Q: What does PBEsol give for SrCaAlTaO₆ in F4̄3m (remark: doubtful: the cell and its end members may not have kept one structure)?
A: The enthalpy of mixing ΔH_mix from the Fm3̄m end members Sr₂AlTaO₆ and Ca₂AlTaO₆ is 2.584 meV per atom.